## MgLa5 [P-62m]
r2SCAN results
ΔH_f: 0.0 eV/atom

## tavorite-type Fe(SO4)(OH) [C2/c]
r2SCAN+U results
ΔH_f: -1.5 eV/atom

## CrMoB8 [P2/m]
PBE results
ΔH_f: -0.2 eV/atom

## B3Se2S3I [Pnma], no spin
r2SCAN+rVV10 results
ΔH_f: -0.3 eV/atom

## Al2ZnPd2 [P-3m1]
r2SCAN results
ΔH_f: -0.7 eV/atom

## chromium(III) oxyhydroxide (CrO(OH)) [R3m]
PBE+U results
ΔH_f: -1.9 eV/atom
experiment: Cr2O3(H2O) (phase not stated): formation enthalpy = -358 kcal/mol (298 K)

## Cu2VO3(PO4) [Cm]
r2SCAN results
ΔH_f: -1.8 eV/atom

## Heusler LiAg2In [Fm-3m]
PBE results
ΔH_f: -0.2 eV/atom

## ScSiB [P6_3/mmc], spin polarisation off
r2SCAN results
ΔH_f: -0.7 eV/atom

## SmAgPb [P63mc]
PBE results
ΔH_f: -0.5 eV/atom

## OsLi4O5 [C2/c]
r2SCAN results
ΔH_f: -1.8 eV/atom

## GaPt2Fe7 [Cmmm]
r2SCAN results
ΔH_f: -0.2 eV/atom

## MnMgRb2F6 [P4/mmm]
r2SCAN+U results
ΔH_f: -3.3 eV/atom

## AlTh2H4 [I4/mcm]
r2SCAN results
ΔH_f: -0.5 eV/atom

## Sr2As2O3Se2 [C2]
r2SCAN results
ΔH_f: -1.8 eV/atom

## BaBeSi2O6 [P21]
r2SCAN results
ΔH_f: -3.1 eV/atom

## TiBe2BaO5 [R3m]
r2SCAN results
ΔH_f: -3.1 eV/atom

## Zr3AgSe6 [P-31m]
r2SCAN+rVV10 results
ΔH_f: -1.4 eV/atom

## Al2CuZr [Cmcm]
r2SCAN results
ΔH_f: -0.4 eV/atom

## PBr4Cl [P-43m]
r2SCAN+rVV10 results
ΔH_f: -0.4 eV/atom

## BeRbH3 perovskite
r2SCAN results
ΔH_f: 0.1 eV/atom

## IrOsLaB2 [Fdd2]
PBE results
ΔH_f: -0.6 eV/atom

## CoAuF8 [C2/m]
r2SCAN+U results
ΔH_f: -1.4 eV/atom

## Zn3CuNiSb3 [P3m1]
r2SCAN results
ΔH_f: -0.1 eV/atom